Computed values

When C2H5* → C2H4* + H* on Al/Rh-terminated RhAl(110) is calculated with harmonic transition-state theory on RPBE//rev-vdW-DF2, the log₁₀ of the forward rate constant k_f (s⁻¹) at 200 °C is 6.6, the log₁₀ of the forward rate constant k_f (s⁻¹) at 300 °C is 7.6, the log₁₀ of the forward rate constant k_f (s⁻¹) at 400 °C is 8.3 and the base-10 logarithm of the per-site reverse rate constant in s⁻¹ at 300 °C and unit coverages is 4.1.
We ran r²SCAN on an additional scandium atom in the amorphous Al2O3 matrix (charge state q = 0, lowest-energy site per supercell, averaged over supercells) (remark: a learned potential made the glass; charge or spin leaves the guest in some cells) and found that its net atomic charge of Sc from Bader analysis is 2.00 e and its total magnetization is 1 μ_B.
When an iron atom occupying a hafnium lattice site in monoclinic HfO2 [P21/c, No. 14] (most stable configuration of each charge state) is calculated with HSE06 (remark: not checked against measurements), the relaxation volume of the defect with charge -1, electron chemical potential at the VBM is -1.8 Å3 and the V_rel (q = -1, E_F = CBM) is -1.8 Å3.
When an O atom (bonded to 4 Zn; 3.04 Å from the defect) at an O vacancy holding one H (charge +1; as H on metal; the missing O was bonded to 1 Ga and 3 Zn; nearest metals Zn at 1.5 Å, Zn at 2.1 Å, Zn at 2.1 Å, Ga at 2.4 Å and Zn at 3.4 Å) in amorphous Ga-Zn-O with Ga:Zn = 1:5 is calculated with HSE06 on r2SCAN geometries (remark: such values missed their lab check; a learned potential made the glass), the ¹⁷O QCC (C_Q) is -3.70 MHz.
We ran optB88-vdW//r2SCAN+rVV10 on the reaction [C6H6N]* + MoCl5 → Cl* + [C6H6N]MoCl4 at a full inhibitor layer of aniline (bound by aniline → C6H6N* + H*; 4.5 per nm²) on bare C54 TiSi2(001) surface (in-plane cell area 1.57 nm²) (remark: not checked against measurements; the slab has a lower form) and found that its reaction energy before product desorption, relative to the separated reactants is 0.99 eV and its reaction energy from the separated reactants to the separated products is -0.47 eV.
We ran HSE06 on ruthenium adatom on a free-standing trigonal-prismatic (2H) MoS2 monolayer (remark: such sites, shapes and spins missed their lab check) and found that its M_tot (spin only, q = +1) is 3 μ_B, its nearest-neighbor Ru–S distance in charge state +1 is 2.36 Å, its vertical distance of Ru above the outermost atomic plane, charge +1 is 1.44 Å, its Bader partial charge on the Ru atom, cell charge +1 is 0.60 e, its M_tot (spin only, q = 0) is 2 μ_B and its nearest-neighbor Ru–S distance in charge state 0 is 2.26 Å.
When the reaction SiH2(g) → SiH2* (addition to dangling bonds; one Si atom bonds to the bare site) at a bare Si atom on otherwise H-covered 4H-SiC(11-20) (a neighbouring C bears H, 1.07 nm² cell) is calculated with HSE06-D3(BJ)//r2SCAN+rVV10 (remark: not checked against measurements; a structure isn't fully relaxed), the overall reaction energy, from the separated reactants to the product is -2.92 eV.
We ran PBE0-D4//rev-vdW-DF2 on solid Fe(tmeda)(hfac)2 (molecular crystal in the P21/c structure, primitive cell of 4 formula units) (remark: the same calculation in rev-vdW-DF2 missed its lab check on differences between like compounds) and found that its vibrationless sublimation energy Δ_subE at 0 K is 104.9 kJ/mol, its latent heat of sublimation at 298 K, estimated by subtracting 2RT from the static energy is 100.0 kJ/mol and its change in D4 dispersion energy on sublimation (static, gas minus crystal) is 117.2 kJ/mol.
We ran r2SCAN+rVV10 on an Al atom (bonded to 3 C, and to O of the surface) of intact adsorbed Al(iBu)3 on α-cristobalite SiO2(101) with 4.9 single silanols per nm² (coverage 0.61 per nm²) and found that its minimum Al–C bond length is 1.98 Å, its largest bond length d(Al–C) is 2.01 Å, its distance from adsorbate Al to the bonded surface O atom is 1.97 Å and its height relative to the topmost heavy atom of the surface before adsorption is 1.8 Å.
When a surface Ru atom (bonded to H, 6 Al and 4 Ru, and to 2 Si of the adsorbate; 0.2 Å above the adsorbate-free surface's top heavy atom) beside reacted trisilylamine (split into H4NSi3 (on Al and Ru) and 5 × H (on Ru)) on clean RuAl(110) (adsorbate coverage of 1.00 per nm²) is calculated with r2SCAN+rVV10 (remark: other products may be lower), the internuclear distance of the ruthenium-hydrogen bond is 1.78 Å, the minimum Ru–Al bond length is 2.55 Å, the largest bond length d(Ru–Al) is 2.75 Å, the Ru-Ru bond length (min) is 2.95 Å, the longest Ru–Ru bond length is 3.18 Å and the shortest Ru–Si bond length to the adsorbate is 2.43 Å.
We ran DD-r2SCAN on the boron-boron pair (B_Mg–B_Mg) in MgO (most stable configuration of each charge state) (remark: not checked against measurements) and found that its relaxation volume of the defect with charge +2, electron chemical potential at the VBM is 5.6 Å3, its V_rel (q = +2, E_F = CBM) is 26.3 Å3, its min. slope of formation energy vs. (001) biaxial tensile strain across orientational variants of the defect, q = +2, E_F = VBM is -101 meV/%, its (dE_f/dε_∥)_max over orientations, (001) biaxial strain, tension positive, q = +2, E_F = E_VBM is -72 meV/%, its dE_f/dε for uniaxial stress ∥ [110] (ε > 0 in tension, q = +2, E_F = E_VBM, min. over orientations) is -96 meV/% and its maximum strain derivative of the defect formation energy over orientations, uniaxial tension along [110], charge state +2, Fermi level at the VBM is 27 meV/%.
When a free-standing ZrO2 slab (parent phase: non-polar orthorhombic Pbcn, orientation: (111), cation layers: 5) (O exchanged for NH on both surfaces at 2 per 48 Å² each, indexed to lattice parameters 5.0, 5.6 and 5.2 Å) is calculated with one-shot HSE06 on r2SCAN+rVV10 orbitals and geometries (remark: not checked against measurements; the Pbcn crystal isn't quite a minimum; it may have no barrier to the lower form; only metastable), the surface energy γ (mean of both faces, relative to the crystal and free NH3 and H2O at 0 K) is 2.05 J/m2, the formation energy relative to bulk monoclinic P21/c and gas-phase NH3 and H2O at 0 K is 724.8 meV per cation and the energy per O-to-NH exchange on the clean film by reaction with NH3 and loss of H2O (products minus reactants) is 1.247 eV.
We ran harmonic transition-state theory on rev-vdW-DF2 on AlI4* → AlI3* + I* on the Al-terminated θ-CuAl2(001) surface (remark: this method missed its lab check on barriers) and found that its base-10 logarithm of the per-site reverse rate constant in s⁻¹ at 300 °C and unit coverages is 11.3.
When an N atom (in C9H24HfN3; bonded to 2 C and Hf, and to Zn of the surface; one of 2 alike) of the adsorbed product of the step Hf(NEtMe)4 → Hf(NEtMe)3* + NEtMe* on pristine (10-10)-oriented slab of wurtzite-phase ZnO (adsorbate coverage of 0.75 per nm²) is calculated with HSE06 ΔSCF on r2SCAN+rVV10 geometries (remark: its lab check passed, but had no case like this; the product may have lower forms), the N 1s BE (vs. E_vac of the adsorbate-free surface, one-point calibration to experiment) is 403.53 eV.
We ran ωB97X-D3(BJ) on gaseous IrI2⁺ (triplet, cation of: iridium diiodide) (remark: a ground state's spin is unsure) and found that its distance from the iridium centre to a ligand iodine atom is 2.397 Å and its iodine–iridium–iodine angle is 97 °.
When gaseous BeCl2 (name: beryllium dichloride) is calculated with binary-encounter-Bethe (BEB) theory on Hartree-Fock orbitals with an ωB97M-V threshold (remark: not checked against measurements), the total electron-impact ionization cross section Q_ion(200 eV) is 5.73 Å², the total electron-impact ionization cross section Q_ion(500 eV) is 3.27 Å² and the total electron-impact ionization cross section Q_ion(1000 eV) is 1.96 Å².
When H_i defect in amorphous Ga-Zn oxide, cation ratio Ga:Zn = 5:1 (average of 11 sites, each surrounded by 1 Ga + 1 Zn) is calculated with HSE06 (remark: a learned potential made the glass; not checked against measurements), the lowest elementary-step migration energy of metal-bound H to another metal, charge -1 is 0.87 eV.
We ran r²SCAN on tungsten diffusion via vacancies in TaN [P-6m2, No. 187] (on the Ta sublattice, in a pair with one Ta vacancy) and found that its QTAIM charge of W in the ground-state configuration is 1.34 e, its μ(W) in the lowest-energy state is 0.0 μ_B, its relaxation volume Ω_rel of the lowest-energy state is -5.7 Å3 and its closest W-N contact in the lowest-energy structure is 2.13 Å.
We ran r2SCAN+rVV10//rev-vdW-DF2 on the reaction C2H6* → C2H5* + H* on Si-terminated NbSi2(10-12) (remark: not checked against measurements) and found that its reaction energy with each species adsorbed separately is -0.58 eV.
We ran r2SCAN + T-matrix and Boltzmann transport on a tin atom occupying an indium lattice site in ZnInGaO4 [R3m, No. 160] (ordered approximant, 1e20 defects/cc, each with charge +1, excl. free-carrier scattering, directional avg.) (remark: this method missed its lab check on dopants that give free carriers; the defect's scattering is probably a little low; the real, disordered material conducts heat much less well) and found that its LTC at 300 K with a 20 nm boundary MFP is 5.62 W/(m K), its LTC at 300 K with a 100 nm boundary MFP is 10.1 W/(m K) and its LTC at 300 K with a 1000 nm boundary MFP is 17.2 W/(m K).
We ran r2SCAN with HSE06 band edges + a polaron self-interaction correction on Gd on Si's site in ZrSiO4 [I41/amd] (remark: such peaks were too low in GaN; this method missed its lab check on levels) and found that its free-to-bound emission peak (radiative electron capture, initial q = 0) is 2.87 eV.
When CH2NH* → CHNH* + H* on Co/Si-terminated CoSi2(110) is calculated with optB88-vdW//rev-vdW-DF2 (remark: the same calculation in rev-vdW-DF2 missed its lab check), the activation energy from the adsorbed reactant is 0.70 eV and the transition-state level on the energy profile, with the gas-phase reactant as zero is -1.30 eV.
We ran HSE06 on wurtzite AlN with 25% Sr and 25% Ti on the cation sublattice (fully relaxed, single Al24Sr12Ti12N48 SQS) (remark: the same calculation in r2SCAN+rVV10 missed its lab check) and found that its ε_∞ perpendicular to c is 5.28 and its ε_zz^∞ (z ∥ c) is 5.34.
We ran ωB97X-D3(BJ) on gaseous Ta(NEt)Cl3 (name: trichloro(ethylimido)tantalum) and found that its R_Ta–N is 1.737 Å, its distance from the tantalum centre to a ligand chlorine atom is 2.295 Å, its chlorine–tantalum–chlorine angle is 112 ° and its Cl-Ta-N bond angle is 107 °.